First-principles data

PBEsol on rescaled r²SCAN geometries gives brittle cleavage along a (111) sheet of Co solutes occupying Al lattice sites in Al [Fm-3m, cubic] (Co coverage 3.63 atoms nm⁻² or 1 per 4 primitive 1×1 cells, no net cell charge, cleavage through a 2.30 Å interlayer gap) (remark: not checked against measurements; may be of another magnetic state) a change in the rigid work of separation per Co atom (from the pure crystal's) of 0.72 eV, a peak traction (in rigid separation, estimated at r2SCAN's peak opening) of 15.5 GPa and a relative change in the peak traction (from the pure crystal's, estimated at r2SCAN's peak opening) of 27.5 %.